DFT results

With DFT-r2SCAN, we obtain for the Σ15 (5-12)[11-2] symmetric tilt grain boundary in fluorite NiSi2 a shortest Ni-Ni distance of 2.44 Å, a shortest Ni-Si distance of 2.20 Å and a shortest Si-Si distance of 2.37 Å.
Calculations on a twin boundary on the (021) plane of MnP-type NiSi with DFT-r2SCAN yield a shortest Ni-Ni distance of 2.51 Å, a shortest Ni-Si distance of 2.21 Å and a shortest Si-Si distance of 2.45 Å.